First-principles data

* cubic diamond (C), fluorine in an interstitial position (F_{i}), uncharged, spin magnetic moment 1 μB: r2SCAN + T-matrix (remark: not checked against measurements; leaves out scattering by the defect's spin or reorientation; rough, as an atom is too loosely held to be harmonic) ν_res for phonon scattering 2.9 THz
* zinc-blende SiC, substitutional zinc impurity at the silicon site (Zn_{Si}), charge state -2: PBEsol (partly with r2SCAN force constants) + T-matrix (remark: not checked against measurements; the defect's scattering is probably a little low; a weak resonance can come from the cell's size) ν_res for phonon scattering 5.1 THz